Simulation summary

compound; space group; system; theory; remark; result
AlSc3Mg2O8; R-3m; -; DFT (r2SCAN); doubtful; hole mass (harmonic mean over directions) 1.204 m_e
Al4GeO8; C2/m; -; DFT (PBEsol); -; "hole mass (harmonic mean over directions) 4.160 m_e; shear modulus (Hill average) 99.27 GPa; Young's modulus (Hill average) 251.6 GPa; Poisson's ratio (Hill average) 0.267; longitudinal speed of sound in a polycrystal 8.886 km/s"
ZnCd3S2Te2; Pmm2; -; DFT (r2SCAN); -; hole mass (harmonic mean over directions) 0.271 m_e
Ca2BN2H; R-3m; -; DFT (PBEsol); doubtful; hole mass (harmonic mean over directions) 6.146 m_e
CdK4As2; R-3m; at p = 6 GPa; optB88-vdW; doubtful; hole mass (harmonic mean over directions) 2.050 m_e
InK3Cl6; R-3; -; DFT (r2SCAN); doubtful; hole mass (harmonic mean over directions) 5.263 m_e
half-Heusler SnIrNb; -; -; DFT (PBEsol); doubtful; hole mass (harmonic mean over directions) 0.381 m_e
Cs4H4S2TeSe; Cm; -; r2SCAN+D3(BJ); doubtful; hole mass (harmonic mean over directions) 1.135 m_e
In2Bi2SrBa3S10; Cm; -; DFT (PBEsol); -; "hole mass (harmonic mean over directions) 0.754 m_e; shear modulus (Hill average) 22.79 GPa; Young's modulus (Hill average) 58.36 GPa; highest zone-centre vibration of the computed cell 336.8 cm⁻¹; energy of mixing from Ba2BiInS5 and Sr2BiInS5 in the Cmc21 structure 0.406 meV/atom; Poisson's ratio (Hill average) 0.280"
PbCoNb; F-43m; -; rSCAN; -; hole mass (harmonic mean over directions) 1.264 m_e
V3NbO10; Pm; -; r2SCAN+D3(BJ)-ATM; -; hole mass (harmonic mean over directions) 2.699 m_e
K2AcLaS4; P2/m; -; DFT (PBEsol); -; "hole mass (harmonic mean over directions) 0.747 m_e; shear modulus (Hill average) 22.58 GPa; Young's modulus (Hill average) 56.63 GPa; Poisson's ratio (Hill average) 0.254; longitudinal speed of sound in a polycrystal 4.101 km/s"
Rb2TeO4 (rubidium tellurate); I4/mmm; -; r2SCAN+D3(BJ); -; hole mass (harmonic mean over directions) 2.326 m_e
Na2ZnSiSe4; I-42m; -; r2SCAN+D3(BJ); -; hole mass (harmonic mean over directions) 0.885 m_e
PtSnTi2S8; P3m1; -; DFT (r2SCAN); -; hole mass (harmonic mean over directions) 2.090 m_e
AsBi3P2; Cm; -; r2SCAN+D3(BJ); doubtful; hole mass (harmonic mean over directions) 0.348 m_e